formula  symmetry  theory  remark  result
Ca2GeIn2Sr  Cmcm, #63  r2SCAN  -  bulk elastic modulus 37 GPa
Ba4Ce3O10  I4/mmm, #139  r2SCAN  -  density 6.09 g/cc
BiLiSnTe3  P3m1, #156  r2SCAN+rVV10 shifted to the HSE06 gap  -  calculated absorption edge offset above Eg 0.24 eV; direct absorption onset at α = 10 μm⁻¹ 1.29 eV; absorption coefficient at 589 nm from direct transitions 47 per μm; ideal solar cell efficiency for a 0.5 μm thick absorber with direct absorption only 23.1 %
C18H16N2S4  P21/c, #14  r2SCAN+rVV10  -  enthalpy of formation 0.0 eV per atom
Bi2Cr3O8  P63mc, #186  r2SCAN+U  -  B/G ratio 1.88; longitudinal sound velocity 3.87 km s⁻¹; transverse elastic wave velocity vt 2.16 km s⁻¹; average elastic wave velocity vm 2.41 km s⁻¹; Debye temperature (ΘD) 299 K; κph,min 0.79 W/(m·K)
B2InPt7  C222, #21  r2SCAN  -  principal component of the electric field gradient at the indium site 1.59 ×10²¹ V/m²; EFG asymmetry (In) 0.13; absolute value of the nuclear quadrupole coupling constant of indium 29.6 MHz; highest nuclear quadrupole resonance frequency of indium 4.93 MHz; principal component of the electric field gradient at the boron site 0.43 ×10²¹ V/m²; EFG asymmetry (B) 0.95
ordered Sr0.5Ca0.5SnP  P4mm, #99  r2SCAN+rVV10  -  imaginary part of the dielectric constant due to interband transitions at 3 eV 7.8; imaginary part of the dielectric constant due to interband transitions at 5 eV 9.8
Br4I2PuRb2  C2/m, #12  r2SCAN+rVV10  -  average volume per atom 38 A^3/atom
Ir6MnTi  P4/mmm, #123  r2SCAN  -  calculated energy gap including spin-orbit interaction 0.00 eV
CuPd  R-3m, #166  r2SCAN  -  Pd 4d contribution to N(EF) in states per eV per Pd atom 0.61; Cu 3d contribution to N(EF) in states per eV per Cu atom 0.099
La2PdPtSi4  Amm2, #38  r2SCAN  -  CIELAB lightness L* 75; CIELAB red-green coordinate a* 2; colour coordinate b* 4; CIELAB chroma C* 5
BaLaCoO4  P212121  r2SCAN+U shifted to the HSE06 gap  -  refractive index in the long-wavelength limit 2.08; optical dielectric constant 4.33; n at 589 nm 2.15; double refraction at long wavelengths 0.019; optical birefringence at 589 nm 0.030; Abbe number 18
Br6Cs3Sb  P42/m, #84  r2SCAN+rVV10 shifted to the HSE06 gap  -  direct absorption onset at α = 1 μm⁻¹ 3.73 eV; calculated absorption edge offset above Eg 0.16 eV; direct absorption onset at α = 10 μm⁻¹ 3.79 eV; absorption coefficient at 589 nm from direct transitions 0.00 per μm; ideal solar cell efficiency for a 0.5 μm thick absorber with direct absorption only 0.5 %
KTlFe2Br8  P-1  r2SCAN+U+rVV10  -  net spin moment 0.0 μ_B/atom
Au2NaSb2  C2/m, #12  r2SCAN+rVV10  -  shortest Au–Sb distance 2.70 Å; shortest Na–Au distance 3.13 Å
AuCScY2  P4/mmm, #123  r2SCAN  -  net spin moment 0.1 μ_B/atom
Gd2Ta2O7Cl2  C2/m  r2SCAN  -  Curie–Weiss θ -2.9 K
Ta4SiB  P4/mcc  r2SCAN  metallic, and in good metals electrons carry most of the heat  B/G ratio 1.50; longitudinal sound velocity 5.65 km s⁻¹; transverse elastic wave velocity vt 3.36 km s⁻¹; average elastic wave velocity vm 3.72 km s⁻¹; Debye temperature (ΘD) 451 K; κph,min 1.1 W/(m·K)
Bi3InMo2O12  C2/c, #15  r2SCAN  -  enthalpy of formation -1.8 eV per atom
Ba3O7V2  I4/mmm, #139  GW (G₀W₀@HSE06)  -  calculated minimum direct band gap 2.51 eV; calculated energy gap including spin-orbit interaction 2.39 eV; Z_VBM 0.74; quasiparticle renormalization factor Z at the CBM 0.75
Sc2InN  R-3m  r2SCAN  -  C11 220 GPa; C12 61.1 GPa; C13 48.7 GPa; C33 216 GPa; C44 65.2 GPa; C14 17.8 GPa
FeRuSi2  Pmma, #51  r2SCAN  -  Fe 3d contribution to N(EF) in states per eV per Fe atom 0.22; Ru 4d contribution to N(EF) in states per eV per Ru atom 0.069; Si 3p contribution to N(EF) in states per eV per Si atom 0.030
Al2Au4Cu3  C2/m, #12  r2SCAN  -  mean Bader atomic volume of copper 12.0 Å^3; mean Bader atomic volume of gold 20.8 Å^3; mean Bader atomic volume of aluminum 6.8 Å^3
AuBa4BrI2  P2/m, #10  r2SCAN+rVV10  -  shortest Ba–Au distance 3.23 Å; shortest Ba–Br distance 3.36 Å; shortest Ba–I distance 3.52 Å
CrF5Fe  P-1, #2  r2SCAN+U  -  principal component of the electric field gradient at the iron site 11.2 ×10²¹ V/m²; EFG asymmetry (Fe) 0.61
Co4InSc  F-43m, #216  r2SCAN  -  average volume per atom 14 A^3/atom
B2FeNi3  Fmm2, #42  r2SCAN  -  plasma frequency 4.14 eV; √⟨v_F²⟩ 3.08 ×10⁵ m/s; figure of merit ρ0λ 10.8 ×10⁻¹⁶ Ω m²; ħω_p,min 3.93 eV; maximum plasma frequency 4.46 eV; resistivity scaling figure of merit ρλ for the best axis 8.92 ×10⁻¹⁶ Ω m²
B2 HoMg  -  r2SCAN  -  C11 57.2 GPa; C12 39.0 GPa; C44 43.8 GPa
GaHf2Mo  P4/mmm, #123  r2SCAN  -  occupation n_5d per Hf atom 3.0; normalized first moment of the occupied Hf 5d projected density of states about EF -1.90 eV; occupation n_4d per Mo atom 5.4; normalized first moment of the occupied Mo 4d projected density of states about EF -1.60 eV; occupation n_4s per Ga atom 1.1; normalized first moment of the occupied Ga 4s projected density of states about EF -6.79 eV
CaMgNi2In4  Amm2  r2SCAN  -  unscreened free-electron (Drude) plasma energy 4.83 eV; minimum unscreened plasma energy over polarizations 4.10 eV; lowest bulk plasmon energy 12.11 eV; solar-weighted absorptance of an optically thick sample 38 %; light transmittance τv of a 10 nm layer 22 %; width of the hyperbolic frequency range 0.00 eV
LiNbFeGe  F-43m  r2SCAN  -  mean Bader charge on lithium atoms 0.82 e; mean Bader charge on niobium atoms 0.81 e; mean Bader charge on iron atoms -0.76 e; mean Bader charge on germanium atoms -0.87 e
AgBiSeF2  Cmcm  r2SCAN  -  principal component of the electric field gradient at the silver site -22.2 ×10²¹ V/m²; EFG asymmetry (Ag) 0.00; principal component of the electric field gradient at the bismuth site -39.1 ×10²¹ V/m²; EFG asymmetry (Bi) 0.97; absolute value of the nuclear quadrupole coupling constant of bismuth 399 MHz; highest nuclear quadrupole resonance frequency of bismuth 61.1 MHz